First-principles data

| Formula | Case | Theory | Remark | Work function shift ΔΦ on coating (vacuum-level step, excluding band bending) [eV] |
|---|---|---|---|---|
| α-Al2O3 (surface orientation (0001), no adsorbates) | ordered monolayer of the carboxylic acid C5H10O2 (R-COOH → RCOO* + H*, R = butyl, H* on a surface anion), 2.56 molecules/nm², 1 per cell | r²SCAN+rVV10 on rev-vdW-DF2 geometries | this kind of calculation missed its lab check; such changes were mostly too negative | -0.97 |